Within Boltzmann transport at a constant relaxation time (r2SCAN's bands fitted to HSE06's, with spin-orbit coupling), Zn2BiSb3 [P41] (temperature: 900, bands: hse06, doping: 19) is found to have a p-type Seebeck coefficient S (10¹⁹ cm⁻³, 900 K, CRTA) of 470 uV/K, a transport effective mass at a hole density of 10¹⁹ cm⁻³ and 900 K of 1.58 m_e, a complexity factor at 900 K under 10¹⁹ cm⁻³ hole doping of 0.8, a (S²σ)_max for hole doping (CRTA, τ = 10 fs, T = 900 K) of 18.8 μW/(cm K²), a maximum p-type power factor along the best axis at 900 K (τ = 10 fs) of 23.2 μW/(cm K²) and a peak σS² along the most favourable axis relative to σS² along the least favourable axis at equal p-type doping (900 K) of 2.4.